{"compound": "Mo2Cr", "space_group": "I4/mmm", "system": "(110) surface, 4.3 Å film", "method": "DFT (PBEsol)", "remark": "doubtful", "average DOS within approximately ±0.2 eV of the Fermi level [states/eV per atom]": 1.067}
{"compound": "α-tantalum hemicarbide (10-10) surface", "space_group": "No. 164", "system": "t_film = 8.0 Å", "method": "DFT (PBEsol)", "average DOS within approximately ±0.2 eV of the Fermi level [states/eV per atom]": 0.824}
{"compound": "titanium disilicide", "system": "(010)-oriented film, about 8 Å thick, with germanium in place of the outermost silicon", "method": "DFT (PBE)", "average DOS within approximately ±0.2 eV of the Fermi level [states/eV per atom]": 0.561}
{"compound": "trigonal PdAuSn2 intermetallic", "space_group": "No. 164", "system": "(11-20) face, t_film = 8.5 Å", "method": "DFT (PBE)", "average DOS within approximately ±0.2 eV of the Fermi level [states/eV per atom]": 0.649}
{"compound": "silver (110) surface", "system": "t_film = 8.5 Å", "method": "SCC-DFTB (tight binding)", "average DOS within approximately ±0.2 eV of the Fermi level [states/eV per atom]": 0.364}
{"compound": "rock salt scandium nitride (110) surface", "space_group": "No. 225", "system": "t_film = 7.9 Å", "method": "DFT (PBEsol)", "average DOS within approximately ±0.2 eV of the Fermi level [states/eV per atom]": 0.127}
{"compound": "EuGaAl2As", "space_group": "P3m1", "system": "(11-20) surface, 6.3 Å film", "method": "DFT (PBEsol)", "remark": "doubtful", "average DOS within approximately ±0.2 eV of the Fermi level [states/eV per atom]": 0.800, "spin polarization ratio near the Fermi energy [%]": 56.71}
{"compound": "NiPt", "space_group": "P-6m2", "system": "(11-20) surface, 9.4 Å film", "method": "DFT (PBEsol)", "average DOS within approximately ±0.2 eV of the Fermi level [states/eV per atom]": 1.610, "spin polarization ratio near the Fermi energy [%]": -59.56, "largest atomic spin magnetic moment [μB]": 0.813}
{"compound": "orthorhombic Fe3Co intermetallic", "space_group": "No. 51", "system": "(100) face, t_film = 7.9 Å", "method": "DFT (PBEsol)", "average DOS within approximately ±0.2 eV of the Fermi level [states/eV per atom]": 0.809, "spin polarization ratio near the Fermi energy [%]": -33.20, "largest atomic spin magnetic moment [μB]": 2.736}
{"compound": "NiAuCu2In2", "space_group": "P3m1", "system": "(11-20) surface, 8.8 Å film", "method": "DFT-LDA", "average DOS within approximately ±0.2 eV of the Fermi level [states/eV per atom]": 0.407}
{"compound": "PdSe2", "space_group": "Pa-3", "system": "(010) surface, 12.5 Å film", "method": "RPBE", "average DOS within approximately ±0.2 eV of the Fermi level [states/eV per atom]": 0.461}
{"compound": "tetragonal tantalum molybdenum nitride (Ta3Mo3N4)", "space_group": "No. 99", "method": "DFT (PBE)", "average DOS within approximately ±0.2 eV of the Fermi level [states/eV per atom]": 0.335}
{"compound": "L12 PtFe3 (111) surface", "system": "t_film = 6.4 Å", "method": "DFT (PBEsol)", "average DOS within approximately ±0.2 eV of the Fermi level [states/eV per atom]": 1.298, "spin polarization ratio near the Fermi energy [%]": -63.30, "largest atomic spin magnetic moment [μB]": 2.798}
{"compound": "corundum vanadium sesquioxide (0001) surface", "system": "t_film = 9.5 Å", "method": "DFT (PBEsol)", "average DOS within approximately ±0.2 eV of the Fermi level [states/eV per atom]": 0.606, "spin polarization ratio near the Fermi energy [%]": 28.85}
{"compound": "monoclinic CuSn4AuBi4 intermetallic", "space_group": "No. 5", "system": "(100) face, t_film = 6.6 Å", "method": "DFT (PBE)", "remark": "doubtful", "average DOS within approximately ±0.2 eV of the Fermi level [states/eV per atom]": 0.375}
{"compound": "ZrTiSi2", "system": "(100) film, about 8 Å thick (on the ordered crystal's own axes), with Ni for the outermost Ti", "method": "DFT (PBE)", "average DOS within approximately ±0.2 eV of the Fermi level [states/eV per atom]": 0.548}